Relaxed structures from a DFT study of atomic H adsorbed on Si-terminated IrSi(011) (axes b < a < c) precovered with 12.7 H per nm²

They can include metastable forms and reference structures, such as a clean host or a free molecule. Learned potentials proposed many of the starting structures, and made any amorphous part.

A slab (H21Ir48Si48), relaxed in rev-vdW-DF2 with the first 48 atoms held:
117
Lattice="13.176 0 0 -5.5698 11.9409 0 0 0 22.5" pbc="T T F"
Si 6.923 2.416 6
Si -0.296 2.818 6
Si 2.237 5.401 6
Si 8.194 5.803 6
Si -2.449 8.386 6
Si 3.507 8.788 6
Si 6.04 11.371 6
Si -1.179 11.774 6
Ir 0.398 0.6 6.788
Ir 4.62 2.107 6.788
Ir 8.888 3.585 6.788
Ir -0.066 5.092 6.788
Ir 4.201 6.571 6.788
Ir 8.423 8.078 6.788
Ir -0.485 9.556 6.788
Ir 3.737 11.063 6.788
Ir 6.696 0.194 7.05
Ir 10.963 1.672 7.05
Ir 2.009 3.179 7.05
Ir 6.277 4.657 7.05
Ir -2.677 6.164 7.05
Ir 1.59 7.643 7.05
Ir 5.812 9.15 7.05
Ir -3.096 10.628 7.05
Si 2.703 0.961 7.837
Si 8.66 1.364 7.837
Si 11.193 3.947 7.837
Si 3.973 4.349 7.837
Si 6.506 6.932 7.837
Si -0.713 7.334 7.837
Si 1.82 9.917 7.837
Si 7.777 10.319 7.837
Si 12.434 0.724 8.916
Si 5.215 1.126 8.916
Si 7.747 3.709 8.916
Si 0.528 4.111 8.916
Si 3.061 6.694 8.916
Si 9.018 7.096 8.916
Si -1.625 9.68 8.916
Si 4.331 10.082 8.916
Ir 10.131 0.415 9.704
Ir 1.222 1.894 9.704
Ir 5.444 3.401 9.704
Ir 9.712 4.879 9.704
Ir 0.758 6.386 9.704
Ir 5.025 7.864 9.704
Ir -3.929 9.371 9.704
Ir 0.339 10.849 9.704
Ir 11.787 2.935 9.895
Ir 2.806 4.46 9.893
Ir 6.607 10.426 9.892
Ir 7.503 1.499 9.958
Ir 7.104 5.938 9.967
Ir -1.865 7.455 9.967
Ir 2.435 8.939 9.968
Ir -2.269 11.906 9.966
Si 3.497 2.274 10.625
Si 9.519 2.642 10.618
Si -1.193 5.229 10.65
Si 7.304 8.245 10.63
Si 0.147 8.6 10.639
Si 2.606 11.244 10.637
Si -4.57 11.575 10.648
Si 4.803 5.6 10.651
Si 0.022 1.902 11.849
Si 5.075 11.245 11.836
Si 5.918 2.263 11.857
Si 8.48 4.838 11.855
Si 1.28 5.31 11.856
Si 3.83 7.847 11.856
Si -3.446 8.23 11.858
Si -0.895 10.794 11.861
Ir 6.645 0.044 12.518
Ir 10.893 1.597 12.467
Ir 1.985 3.101 12.471
Ir 6.17 4.538 12.542
Ir -2.731 6.013 12.539
Ir 1.528 7.565 12.526
Ir 5.804 9.053 12.47
Ir -3.204 10.511 12.539
Ir 3.965 1.028 12.622
Ir 8.191 2.547 12.606
Ir -0.652 4.108 12.597
Ir 3.573 5.614 12.607
Ir 7.774 7.001 12.628
Ir -1.181 8.5 12.628
Ir 3.126 10.009 12.618
Ir 7.367 11.595 12.596
Si 8.924 0.416 13.506
Si 1.705 0.804 13.534
Si 4.213 3.399 13.509
Si 10.246 3.759 13.497
Si -0.429 6.35 13.548
Si 5.515 6.763 13.546
Si 8.024 9.382 13.507
Si 0.86 9.726 13.531
H 11.205 1.476 14.035
H 1.736 3.315 14.042
H 6.514 0.24 14.097
H 6.411 4.492 14.119
H -2.871 6.208 14.116
H 1.815 7.43 14.096
H 5.647 9.228 14.053
H -2.961 10.472 14.115
H 4.265 1.141 14.201
H 8.187 2.882 14.182
H 8.074 7.133 14.205
H -1.204 8.814 14.207
H 3.41 10.113 14.2
H 9.091 0.35 14.986
H 1.562 0.934 15.017
H 4.274 3.343 15.001
H 10.175 3.782 14.99
H -0.281 6.266 15.034
H 5.375 6.898 15.03
H 8.083 9.327 14.999
H 0.732 9.816 15.014

A slab (H21Ir48Si48), relaxed in rev-vdW-DF2 with the first 48 atoms held:
117
Lattice="13.176 0 0 -5.5698 11.9409 0 0 0 22.5" pbc="T T F"
Si 6.923 2.416 6
Si -0.296 2.818 6
Si 2.237 5.401 6
Si 8.194 5.803 6
Si -2.449 8.386 6
Si 3.507 8.788 6
Si 6.04 11.371 6
Si -1.179 11.774 6
Ir 0.398 0.6 6.788
Ir 4.62 2.107 6.788
Ir 8.888 3.585 6.788
Ir -0.066 5.092 6.788
Ir 4.201 6.571 6.788
Ir 8.423 8.078 6.788
Ir -0.485 9.556 6.788
Ir 3.737 11.063 6.788
Ir 6.696 0.194 7.05
Ir 10.963 1.672 7.05
Ir 2.009 3.179 7.05
Ir 6.277 4.657 7.05
Ir -2.677 6.164 7.05
Ir 1.59 7.643 7.05
Ir 5.812 9.15 7.05
Ir -3.096 10.628 7.05
Si 2.703 0.961 7.837
Si 8.66 1.364 7.837
Si 11.193 3.947 7.837
Si 3.973 4.349 7.837
Si 6.506 6.932 7.837
Si -0.713 7.334 7.837
Si 1.82 9.917 7.837
Si 7.777 10.319 7.837
Si 12.434 0.724 8.916
Si 5.215 1.126 8.916
Si 7.747 3.709 8.916
Si 0.528 4.111 8.916
Si 3.061 6.694 8.916
Si 9.018 7.096 8.916
Si -1.625 9.68 8.916
Si 4.331 10.082 8.916
Ir 10.131 0.415 9.704
Ir 1.222 1.894 9.704
Ir 5.444 3.401 9.704
Ir 9.712 4.879 9.704
Ir 0.758 6.386 9.704
Ir 5.025 7.864 9.704
Ir -3.929 9.371 9.704
Ir 0.339 10.849 9.704
Ir 7.49 1.47 9.892
Ir 7.101 5.92 9.895
Ir -1.881 7.445 9.893
Ir 11.79 2.95 9.966
Ir 2.817 4.484 9.958
Ir 2.417 8.923 9.967
Ir 6.625 10.44 9.967
Ir -2.252 11.924 9.967
Si 3.489 2.288 10.637
Si 9.49 2.619 10.648
Si -1.19 5.259 10.625
Si 4.832 5.627 10.618
Si 7.296 8.214 10.65
Si 2.617 11.23 10.63
Si -4.539 11.585 10.639
Si 0.117 8.585 10.651
Si 5.958 2.289 11.836
Si 8.512 4.887 11.849
Si -0.012 1.838 11.861
Si 1.231 5.248 11.857
Si 3.793 7.823 11.855
Si -3.407 8.295 11.856
Si -0.857 10.832 11.856
Si 5.043 11.215 11.858
Ir 6.687 0.097 12.47
Ir 10.855 1.555 12.539
Ir 1.958 3.029 12.518
Ir 6.206 4.582 12.467
Ir -2.702 6.085 12.471
Ir 1.483 7.523 12.542
Ir 5.759 8.998 12.539
Ir -3.159 10.55 12.526
Ir 4.009 1.053 12.618
Ir 8.25 2.639 12.596
Ir -0.722 4.013 12.622
Ir 3.505 5.532 12.606
Ir 7.837 7.093 12.597
Ir -1.114 8.599 12.607
Ir 3.087 9.986 12.628
Ir 7.309 11.485 12.628
Si 8.906 0.426 13.507
Si 1.743 0.77 13.531
Si 4.237 3.4 13.506
Si 10.194 3.789 13.534
Si -0.474 6.384 13.509
Si 5.56 6.744 13.497
Si 8.06 9.335 13.548
Si 0.828 9.747 13.546
H 6.519 4.461 14.035
H 10.225 6.3 14.042
H 6.53 0.272 14.052
H 11.098 1.515 14.115
H 1.827 3.225 14.097
H 1.724 7.477 14.119
H 5.618 9.192 14.116
H -2.871 10.415 14.095
H 4.294 1.158 14.199
H -0.421 4.127 14.201
H 3.501 5.868 14.182
H 3.388 10.12 14.205
H 7.286 11.8 14.207
H 8.966 0.371 14.999
H 1.615 0.86 15.013
H 4.404 3.335 14.986
H 10.051 3.919 15.017
H -0.413 6.328 15.001
H 5.488 6.767 14.99
H 8.208 9.251 15.034
H 0.688 9.883 15.03

A slab (H21Ir48Si48), relaxed in rev-vdW-DF2 with the first 48 atoms held:
117
Lattice="13.176 0 0 -5.5698 11.9409 0 0 0 22.5" pbc="T T F"
Si 6.923 2.416 6
Si -0.296 2.818 6
Si 2.237 5.401 6
Si 8.194 5.803 6
Si -2.449 8.386 6
Si 3.507 8.788 6
Si 6.04 11.371 6
Si -1.179 11.774 6
Ir 0.398 0.6 6.788
Ir 4.62 2.107 6.788
Ir 8.888 3.585 6.788
Ir -0.066 5.092 6.788
Ir 4.201 6.571 6.788
Ir 8.423 8.078 6.788
Ir -0.485 9.556 6.788
Ir 3.737 11.063 6.788
Ir 6.696 0.194 7.05
Ir 10.963 1.672 7.05
Ir 2.009 3.179 7.05
Ir 6.277 4.657 7.05
Ir -2.677 6.164 7.05
Ir 1.59 7.643 7.05
Ir 5.812 9.15 7.05
Ir -3.096 10.628 7.05
Si 2.703 0.961 7.837
Si 8.66 1.364 7.837
Si 11.193 3.947 7.837
Si 3.973 4.349 7.837
Si 6.506 6.932 7.837
Si -0.713 7.334 7.837
Si 1.82 9.917 7.837
Si 7.777 10.319 7.837
Si 12.434 0.724 8.916
Si 5.215 1.126 8.916
Si 7.747 3.709 8.916
Si 0.528 4.111 8.916
Si 3.061 6.694 8.916
Si 9.018 7.096 8.916
Si -1.625 9.68 8.916
Si 4.331 10.082 8.916
Ir 10.131 0.415 9.704
Ir 1.222 1.894 9.704
Ir 5.444 3.401 9.704
Ir 9.712 4.879 9.704
Ir 0.758 6.386 9.704
Ir 5.025 7.864 9.704
Ir -3.929 9.371 9.704
Ir 0.339 10.849 9.704
Ir 7.489 1.471 9.891
Ir 2.797 4.455 9.888
Ir 7.089 5.917 9.9
Ir 11.789 2.954 9.963
Ir -1.862 7.475 9.968
Ir 2.436 8.932 9.966
Ir 6.629 10.442 9.97
Ir -2.254 11.916 9.96
Si 3.499 2.284 10.622
Si 9.488 2.621 10.649
Si -1.199 5.262 10.638
Si 4.796 5.607 10.63
Si 0.156 8.602 10.63
Si 2.618 11.239 10.623
Si -4.535 11.586 10.645
Si 7.29 8.207 10.66
Si 5.955 2.282 11.835
Si -0.887 10.807 11.846
Si -0.016 1.841 11.852
Si 8.505 4.891 11.857
Si 1.249 5.257 11.851
Si 3.826 7.839 11.863
Si -3.446 8.273 11.869
Si 5.055 11.228 11.853
Ir 6.669 0.069 12.465
Ir 10.853 1.564 12.541
Ir 1.976 3.049 12.467
Ir 6.204 4.569 12.487
Ir -2.724 6.062 12.523
Ir 1.508 7.524 12.516
Ir -3.187 10.544 12.528
Ir 4.005 1.046 12.609
Ir 8.241 2.627 12.593
Ir -0.714 4.011 12.62
Ir 3.558 5.588 12.586
Ir 7.805 7.084 12.619
Ir -1.173 8.53 12.617
Ir 5.768 9.022 12.552
Ir 3.103 9.998 12.614
Ir 7.311 11.501 12.636
Si 8.9 0.427 13.499
Si 1.746 0.787 13.517
Si 4.238 3.413 13.478
Si 10.186 3.783 13.542
Si -0.463 6.369 13.523
Si 5.507 6.75 13.529
Si 0.86 9.726 13.514
Si 8.044 9.333 13.566
H 6.519 0.258 14.046
H 1.843 3.257 14.046
H 11.09 1.512 14.118
H 6.527 4.456 14.053
H 10.217 6.273 14.093
H 1.823 7.41 14.082
H 5.611 9.198 14.13
H -2.968 10.483 14.11
H 4.293 1.168 14.189
H -0.428 4.112 14.202
H -1.2 8.839 14.197
H 3.404 10.145 14.188
H 7.293 11.81 14.216
H 8.953 0.378 14.992
H 1.613 0.909 14.997
H 4.329 3.364 14.969
H 10.049 3.877 15.028
H -0.322 6.292 15.005
H 5.425 6.784 15.025
H 0.729 9.849 14.994
H 8.197 9.252 15.052

A slab (H21Ir48Si48), relaxed in rev-vdW-DF2 with the first 48 atoms held:
117
Lattice="13.176 0 0 -5.5698 11.9409 0 0 0 22.5" pbc="T T F"
Si 6.923 2.416 6
Si -0.296 2.818 6
Si 2.237 5.401 6
Si 8.194 5.803 6
Si -2.449 8.386 6
Si 3.507 8.788 6
Si 6.04 11.371 6
Si -1.179 11.774 6
Ir 0.398 0.6 6.788
Ir 4.62 2.107 6.788
Ir 8.888 3.585 6.788
Ir -0.066 5.092 6.788
Ir 4.201 6.571 6.788
Ir 8.423 8.078 6.788
Ir -0.485 9.556 6.788
Ir 3.737 11.063 6.788
Ir 6.696 0.194 7.05
Ir 10.963 1.672 7.05
Ir 2.009 3.179 7.05
Ir 6.277 4.657 7.05
Ir -2.677 6.164 7.05
Ir 1.59 7.643 7.05
Ir 5.812 9.15 7.05
Ir -3.096 10.628 7.05
Si 2.703 0.961 7.837
Si 8.66 1.364 7.837
Si 11.193 3.947 7.837
Si 3.973 4.349 7.837
Si 6.506 6.932 7.837
Si -0.713 7.334 7.837
Si 1.82 9.917 7.837
Si 7.777 10.319 7.837
Si 12.434 0.724 8.916
Si 5.215 1.126 8.916
Si 7.747 3.709 8.916
Si 0.528 4.111 8.916
Si 3.061 6.694 8.916
Si 9.018 7.096 8.916
Si -1.625 9.68 8.916
Si 4.331 10.082 8.916
Ir 10.131 0.415 9.704
Ir 1.222 1.894 9.704
Ir 5.444 3.401 9.704
Ir 9.712 4.879 9.704
Ir 0.758 6.386 9.704
Ir 5.025 7.864 9.704
Ir -3.929 9.371 9.704
Ir 0.339 10.849 9.704
Ir 7.488 1.469 9.889
Ir -1.883 7.441 9.89
Ir 6.603 10.425 9.89
Ir 11.794 2.956 9.973
Ir 2.822 4.485 9.961
Ir 7.122 5.946 9.964
Ir 2.418 8.922 9.964
Ir -2.266 11.915 9.971
Si 3.491 2.28 10.645
Si 9.489 2.611 10.644
Si -1.187 5.262 10.63
Si 4.841 5.616 10.631
Si 7.305 8.255 10.623
Si 2.618 11.231 10.629
Si -4.571 11.569 10.644
Si 0.117 8.585 10.65
Si 5.95 2.28 11.848
Si 3.793 7.815 11.848
Si -3.409 8.259 11.841
Si 5.066 11.228 11.848
Si 0.02 1.864 11.867
Si 8.513 4.844 11.858
Si 1.241 5.254 11.855
Si -0.866 10.825 11.857
Ir 6.685 0.085 12.471
Ir 10.888 1.544 12.54
Ir 1.977 3.05 12.523
Ir 6.202 4.544 12.518
Ir -2.691 6.055 12.468
Ir 1.49 7.527 12.545
Ir 5.787 9.015 12.468
Ir -3.171 10.513 12.542
Ir 3.987 1.031 12.629
Ir 8.261 2.607 12.598
Ir -0.71 4.016 12.629
Ir 3.514 5.535 12.615
Ir 7.809 7.008 12.607
Ir -1.115 8.587 12.604
Ir 3.103 9.981 12.621
Ir 7.371 11.553 12.596
Si 8.927 0.408 13.501
Si 4.238 3.384 13.526
Si 10.204 3.759 13.542
Si -0.462 6.383 13.511
Si 5.557 6.74 13.509
Si 8.042 9.368 13.494
Si 0.833 9.744 13.54
Si 1.708 0.771 13.551
H 5.65 9.215 14.049
H 6.538 0.268 14.053
H 11.212 1.428 14.103
H 1.834 3.216 14.105
H 6.513 4.432 14.085
H -2.843 6.231 14.052
H 1.733 7.479 14.122
H -2.855 10.392 14.105
H 4.274 1.138 14.209
H -0.41 4.142 14.206
H 3.497 5.853 14.193
H 8.106 7.138 14.185
H 3.395 10.099 14.2
H 8.995 0.353 14.992
H 1.572 0.867 15.037
H 4.379 3.311 15.008
H 10.059 3.892 15.025
H -0.401 6.332 15.003
H 5.427 6.857 14.99
H 8.103 9.314 14.986
H 0.695 9.872 15.024

A slab (H21Ir48Si48), relaxed in rev-vdW-DF2 with the first 48 atoms held:
117
Lattice="13.176 0 0 -5.5698 11.9409 0 0 0 22.5" pbc="T T F"
Si 6.923 2.416 6
Si -0.296 2.818 6
Si 2.237 5.401 6
Si 8.194 5.803 6
Si -2.449 8.386 6
Si 3.507 8.788 6
Si 6.04 11.371 6
Si -1.179 11.774 6
Ir 0.398 0.6 6.788
Ir 4.62 2.107 6.788
Ir 8.888 3.585 6.788
Ir -0.066 5.092 6.788
Ir 4.201 6.571 6.788
Ir 8.423 8.078 6.788
Ir -0.485 9.556 6.788
Ir 3.737 11.063 6.788
Ir 6.696 0.194 7.05
Ir 10.963 1.672 7.05
Ir 2.009 3.179 7.05
Ir 6.277 4.657 7.05
Ir -2.677 6.164 7.05
Ir 1.59 7.643 7.05
Ir 5.812 9.15 7.05
Ir -3.096 10.628 7.05
Si 2.703 0.961 7.837
Si 8.66 1.364 7.837
Si 11.193 3.947 7.837
Si 3.973 4.349 7.837
Si 6.506 6.932 7.837
Si -0.713 7.334 7.837
Si 1.82 9.917 7.837
Si 7.777 10.319 7.837
Si 12.434 0.724 8.916
Si 5.215 1.126 8.916
Si 7.747 3.709 8.916
Si 0.528 4.111 8.916
Si 3.061 6.694 8.916
Si 9.018 7.096 8.916
Si -1.625 9.68 8.916
Si 4.331 10.082 8.916
Ir 10.131 0.415 9.704
Ir 1.222 1.894 9.704
Ir 5.444 3.401 9.704
Ir 9.712 4.879 9.704
Ir 0.758 6.386 9.704
Ir 5.025 7.864 9.704
Ir -3.929 9.371 9.704
Ir 0.339 10.849 9.704
Ir 7.487 1.469 9.889
Ir 2.802 4.454 9.889
Ir 6.607 10.426 9.89
Ir 11.793 2.96 9.971
Ir 7.107 5.941 9.973
Ir -1.864 7.47 9.961
Ir 2.435 8.931 9.964
Ir -2.269 11.907 9.964
Si 3.502 2.275 10.629
Si 9.488 2.614 10.644
Si -1.196 5.265 10.645
Si 4.803 5.596 10.644
Si 7.303 8.247 10.63
Si 0.154 8.601 10.631
Si 2.619 11.24 10.623
Si -4.569 11.57 10.65
Si 5.95 2.273 11.848
Si 1.263 5.265 11.848
Si -0.893 10.8 11.848
Si 5.08 11.245 11.841
Si 0.018 1.869 11.858
Si 8.51 4.849 11.867
Si 3.827 7.83 11.858
Si -3.445 8.239 11.855
Ir 6.67 0.06 12.468
Ir 10.889 1.558 12.542
Ir 1.999 3.071 12.471
Ir 6.202 4.53 12.54
Ir -2.709 6.035 12.523
Ir 1.516 7.53 12.519
Ir 5.799 9.041 12.468
Ir -3.196 10.512 12.546
Ir 3.987 1.025 12.621
Ir 8.254 2.597 12.596
Ir -0.699 4.016 12.629
Ir 3.574 5.593 12.598
Ir 7.78 7.001 12.629
Ir -1.172 8.521 12.615
Ir 3.123 9.994 12.607
Ir 7.375 11.572 12.604
Si 8.926 0.412 13.494
Si 1.717 0.788 13.54
Si 4.241 3.394 13.501
Si -0.448 6.37 13.526
Si 5.518 6.744 13.542
Si 8.028 9.369 13.511
Si 0.871 9.726 13.509
Si 10.198 3.756 13.551
H 6.534 0.26 14.049
H 11.205 1.437 14.105
H 1.852 3.254 14.053
H 6.526 4.413 14.103
H -2.852 6.202 14.105
H 1.827 7.418 14.085
H 5.647 9.216 14.052
H -2.953 10.464 14.122
H 4.279 1.143 14.2
H -0.412 4.123 14.209
H 8.079 7.128 14.207
H -1.189 8.839 14.193
H 3.42 10.123 14.185
H 8.987 0.358 14.986
H 1.579 0.917 15.024
H 4.309 3.338 14.993
H 10.062 3.853 15.037
H -0.308 6.297 15.008
H 5.373 6.878 15.025
H 8.089 9.318 15.003
H 0.741 9.843 14.99
